Computed values

compound & symmetry & system & theory & remark & result & observed \\
\hline
PtNi$_{2}$Co$_{21}$ & Immm & - & EAM (force field) & - & transverse acoustic velocity v$_{T}$ in polycrystalline form 2.525 km s⁻¹; θ$_{D}$ from the mean sound velocity 377.1 K & - \\
Ni$_{2}$Pt$_{3}$Y & P6/mmm & neutral H at an interstitial site, 36-atom supercell, elemental reference states & vdW-DF-C09 & doubtful: it includes the strain energy of another functional's geometry & energy of formation 0.28 eV & - \\
Sn$_{2}$Ir(311) surface & Fm$\bar{3}$m & 7.7 Å slab & HSE06 & - & WF 4.61 eV & - \\
AlPt$_{2}$Mn(110) surface & P4/mmm & 16.1 Å slab & PBEsol & not the ground state & mean nearest-neighbour distance 2.605 Å; vertical distance between the film's topmost and bottommost nuclei 14.59 Å; minimum interatomic distance 2.467 Å & - \\
Ca$_{2}$NH & Fd$\bar{3}$m & neutral Ca vacancy defect, 32-atom supercell, elemental reference states & LDA & doubtful: it includes the strain energy of another functional's geometry & energy of formation 5.59 eV & - \\
AlCuIrNb(110) surface & F$\bar{4}$3m & 8.7 Å slab & HSE06 & - & computed band gap E$_{g}$ 0.00 eV & - \\
PbSn$_{2}$Nb$_{3}$Zr$_{3}$ & P$\bar{6}$2m & - & PBEsol & - & formation energy -0.17 eV atom⁻¹ & - \\
ReMo$_{4}$S$_{5}$Se$_{5}$ & P1 & - & HISS & - & highest spin magnetic moment among all atomic sites 0.907 Bohr magnetons & - \\
AlCuTe$_{2}$ & - & two-dimensional crystal & HSEsol & - & E$_{vac}$ − E$_{CBM}$ 3.24 eV & - \\
Rh$_{3}$Ir$_{4}$Fe(010) surface & C2/m & 5.4 Å slab & r2SCAN & - & mean nearest-neighbour distance 2.559 Å; vertical distance between the film's topmost and bottommost nuclei 3.942 Å; minimum interatomic distance 2.522 Å & - \\
Sc$_{6}$Mg$_{2}$O & Fm$\bar{3}$m & - & PBEsol & - & D(E) averaged from about 0.4 eV below to about 0.4 eV above E$_{F}$ 1.120 states/eV per atom & - \\
FeTa$_{5}$(101) surface & P4/mmm & 12.1 Å slab & r2SCAN+rVV10 & doubtful: it includes the strain energy of another functional's geometry & surface energy γ 3.22 J/m² & - \\
V$_{4}$Ta$_{3}$HfC$_{8}$ & Pm & vanadium-site Mo (site 2 of 4), 1/8 substitution & r2SCAN+SOC & doubtful: it includes the strain energy of another functional's geometry & ΔE$_{sub}$ 1.13 eV & - \\
MgSc2Ru4Al & P4/mmm & neutral Al vacancy, 32-atom cell & HSE12s & - & D(E) averaged from about 0.4 eV below to about 0.4 eV above E$_{F}$ 0.412 states/eV per atom & - \\
ZrTaW14 & Cmmm & neutral W vacancy (site 6 of 6), 32-atom cell & PBEsol & - & D(E) averaged from about 0.4 eV below to about 0.4 eV above E$_{F}$ 0.517 states/eV per atom & - \\
SnZr2STe4Se & Cm & - & PBEsol & - & average bond length from Zr to its 6 closest atoms 2.789 Å & - \\
SrSiAs$_{2}$(110) surface & I$\bar{4}$2d & 12.6 Å slab & N12-SX & doubtful: it includes the strain energy of another functional's geometry & surface energy γ 0.54 J/m² & - \\
Zr3N4 & R-3m & C substituting for N (3-fold site), 1 in 28 & HSE06 & - & computed widest DOS gap near the Fermi level E$_{F}$ 1.779 eV; computed HOMO-LUMO gap 0.000 eV & undoped Zr3N4 (phase not stated): band gap = 2.2 eV (approximate value) \\
DyCu2Si2 & I4/mmm & - & r2SCAN & - & D(E) averaged from about 0.2 eV below to about 0.2 eV above E$_{F}$ 1.287 states/eV per atom; spin polarisation of the electronic states near the Fermi level -80.09 %; highest spin magnetic moment among all atomic sites 4.733 Bohr magnetons & ordered moment = 8.3 μB (for Dy) \\
In$_{6}$P$_{5}$Sb & P3m1 & neutral P vacancy defect (site 3 of 5), 36-atom supercell, elemental reference states & PBEsol & - & energy of formation 2.04 eV & - \\
luzonite Cu$_{3}$AsS$_{4}$ & - & Cu-site In (site 1 of 2), 1/12 substitution & PBEsol & - & ΔE$_{sub}$ 0.23 eV & - \\
ZnAuTi$_{4}$C$_{2}$ & P$\bar{6}$m2 & C-site N, 1/8 substitution & HSE06 & - & D(E) averaged from about 0.4 eV below to about 0.4 eV above E$_{F}$ 0.451 states/eV per atom & - \\
NbTa$_{4}$VC$_{6}$ & P$\bar{3}$m1 & neutral vanadium vacancy defect, 48-atom simulation cell & r2SCAN & - & average outward breathing displacement of the defect's nearest neighbours 0.050 Å; maximum host-atom displacement 0.083 Å & - \\
V6MoAl & Pm-3 & neutral Mo-on-V antisite, 32-atom cell & mBEEF & - & D(E) averaged from about 0.4 eV below to about 0.4 eV above E$_{F}$ 0.995 states/eV per atom & - \\
LaAu9Zn3 & P-1 & neutral Zn vacancy (6-fold site), 26-atom cell, from the pure elements & PET-OMat-S (machine-learned potential) & - & energy of formation 0.75 eV & - \\
ZnCuMg$_{4}$ & - & (100) slab, around 13 angstroms thick, outermost magnesium swapped out for cadmium & PBEsol & - & mean nearest-neighbour distance 2.673 Å; out-of-plane distance between the outermost atoms 11.42 Å; shortest interatomic distance between a substituted site and the remainder of the film 2.665 Å & - \\
Sn$_{2}$Co & I4/mcm & - & PBEsol+DMFT & - & max. long-lived d moment (PM state) 0.175 Bohr magnetons; largest equal-time local magnetic moment of any d shell 1.392 Bohr magnetons & - \\
Pd$_{3}$Ca$_{2}$(110) surface & Cmce & 9.4 Å slab & r2SCAN & - & mean nearest-neighbour distance 2.730 Å; vertical distance between the film's topmost and bottommost nuclei 8.034 Å; minimum interatomic distance 2.599 Å & - \\
PdCo$_{2}$Fe$_{2}$Ni$_{2}$ & Pm & - & SevenNet-l3i5 (machine-learned potential) & - & formation energy 0.07 eV atom⁻¹ & - \\
VTa$_{2}$O$_{6}$ & P4$_{2}$/mnm & Ta-site Te, 12.5% Te substitution & SCAN+rVV10 & not the ground state & net spin magnetization integrated over the cell 11 Bohr magnetons; highest spin magnetic moment among all atomic sites 2.360 Bohr magnetons & - \\
SnPbSe$_{2}$(100) surface & P4/nmm & 4.4 Å slab & PBEsol & - & mean nearest-neighbour distance 2.778 Å; vertical distance between the film's topmost and bottommost nuclei 2.031 Å; minimum interatomic distance 2.752 Å & - \\
PtAgBi6 & R-3 & (11-20) surface, 7.0 Å film & HSE06 & - & computed band gap E$_{g}$ 0.00 eV & - \\